With transition-state theory on rev-vdW-DF2//r2SCAN+rVV10, we obtain for the reaction O-H* + O-MoF5* → (O)2MoF4* + HF (later ligand exchange; following O-H* + MoF6 → O-MoF5* + HF; the grafted Mo is bonded to one O and one OH of the surface) on amorphous InGaZnO₄ with a surface OH concentration of 6.9 per nm² (surface cell area 1.16 nm²) (remark: r2SCAN+rVV10 missed its lab check on barriers; one patch of a glass that a learned potential made) a log k (base 10, s⁻¹), 100 °C of 2.2, a log k (base 10, s⁻¹), 200 °C of 4.6, a log k (base 10, s⁻¹), 300 °C of 6.1 and a log k (base 10, s⁻¹), 400 °C of 7.1. With LC-ωPBE-D3(BJ)/SMD//B3LYP-D4, we obtain for the wet chemical oxidation of the Ge-Si bond in SiGe (cluster model GeH₂(SiH₃)-SiH₃) by aqueous Cl₂ (one-step oxidation, [etchant] = 1 M, 3 extra explicit H2O) (remark: this method missed its lab check; the change with temperature is unreliable; ωB97M-V's barriers for Ge and SiGe are far above those from measured etch rates) a log10 k (Eyring, per bond, k in s⁻¹, 80 °C, 1 M etchant) of -6.2. Calculations on the reaction HCOOH* + O* → HCOO* + OH* on the Ru(0001) surface with optB88-vdW//rev-vdW-DF2 (remark: not checked against measurements) yield a reaction energy at infinite separation of the adsorbed species of -0.36 eV. Calculations on the band of the rock of CH3 bonded to N (mixed with the antisymmetric deformation of CH3 bonded to N; the highest in wavenumber of 4 such; one mode per cell) at the reacting site after the step O-H* + O-Hf(C5H5)(NMe2)2* → (O)2Hf(C5H5)(NMe2)* + HNMe2 (earlier: HfCp(NMe2)3 binds at O-H and loses NMe2 as HNMe2) on amorphous SiO₂ surface with 4.1 OH groups per nm² (1.5 nm² supercell) with rev-vdW-DF2 (remark: such values missed their lab check in r2SCAN+rVV10; one small patch, and a learned potential made the glass; the product may have lower forms) yield a harmonic wavenumber of 1221 cm^-1. With scalar-relativistic r2SCAN, we obtain for an isolated pair of neutral Pd and Hf atoms (lowest electronic state found, relative to the separate atoms) (remark: not checked against measurements) an interaction potential at an internuclear distance of 0.35 Å of 10949.1 eV, an interaction potential at an internuclear distance of 0.4 Å of 7479.5 eV, an interaction potential at an internuclear distance of 0.45 Å of 5188.2 eV, an interaction potential at an internuclear distance of 0.5 Å of 3642.2 eV, an interaction potential at an internuclear distance of 0.6 Å of 1936.4 eV and an interaction potential at an internuclear distance of 0.7 Å of 1098.5 eV. With HSE06-D3(BJ)//r2SCAN+rVV10, we obtain for the reaction C6H11* + H2O → C6H12O + H* at a full inhibitor layer of 3-hexyne (bound by hexyne + H* → C6H11*; 3.0 per nm²) on hydroxylated m-ZrO₂(1̄11) with 4.5 bridging OH/nm² (1.33 nm² surface unit cell) (remark: r2SCAN+rVV10 missed its lab check on layers' densities and losses; a higher saddle may lie on the way) an activation barrier from the adsorbed state of 2.82 eV and an apparent barrier (transition state vs. separated reactants) of 1.63 eV. Calculations on SrTiO₃ with the perovskite structure (epitaxial (111) film at +1% misfit strain, monoclinic Cc) with r2SCAN+rVV10 (remark: not checked against measurements) yield a Ti effective coordination number of 5.8, a maximum displacement of titanium atoms from their ideal sites of 0.10 Å and a maximum displacement of oxygen atoms from their ideal sites of 0.13 Å. With PBE0-D3(BJ) on r2SCAN+rVV10 geometries, we obtain for one Xe atom in amorphous SiCN:H dielectric whose H atomic fraction is 21% (represented by Si₄₆N₃₂C₂₆H₂₈) (site: bottleneck of one cell, ring atoms: 11 Si, 5 C, 6 N, center to nearest atom of undisturbed glass: 1.83 Å, closest contact: Xe–H 2.49 Å) (remark: not checked against measurements; the glass is a bond-switching model; counted from a lower form of the glass) an overall diffusion barrier along the optimal minimum-energy path (MEP) through the glass, referenced to the lowest-energy site of 1.71 eV. Calculations on an W atom occupying an Pd site in amorphous Pd₇₈Cu₆Si₁₆ (averaged over sites) with RPBE on r2SCAN geometries (remark: not checked against measurements; a learned potential made the glass; sites were chosen for an easy hop of the host's atom) yield a migration barrier into a neighboring Pd vacancy of 0.47 eV. With LAK on r2SCAN geometries, we obtain for an O atom (bonded to 3 Ga at 1.91 to 1.99 Å) in amorphous Ga-Zn oxide (Ga:Zn = 5:1) (defect-free, quenched sample 2) (remark: such values missed their lab check; a learned potential made the glass) a ¹⁷O C_Q of 4.75 MHz. Calculations on the Σ19 (32-50) twin boundary in WC-type TaN with r2SCAN (remark: not checked against measurements; a lower structure may exist) yield a grain boundary formation energy of 2.168 J/m² and a grain boundary excess volume per unit area of 0.21 Å. Calculations on interstitial H at the Σ9 (221)[1-10] symmetric tilt grain boundary in fluorite CoSi2 (0.79 at/nm² of solute) with r2SCAN (remark: not checked against measurements) yield a lowest segregation energy relative to the same kind of site in bulk CoSi₂ (negative if bound) of -0.69 eV.